DFT results

Compound & Space group & Functional & ZPE (HSE06) [meV/atom] & Phonon ω$_{min}$ over cell-doubling q (HSE06, < 0 if imaginary) [cm^-1] & HSE06 maximum phonon frequency ω$_{max}$ [cm^-1] & O mean force constant ⟨F⟩ from HSE06 [N/m] & O-projected mean phonon frequency ⟨ω⟩ from HSE06 [cm^-1] \\
\hline
Mg2MnWO6 & R3 & harmonic phonons in HSE06 (as a correction to r2SCAN's, with PBEsol+U's Born charges) & 69.9 & 86 & 836 & 229 & 457 \\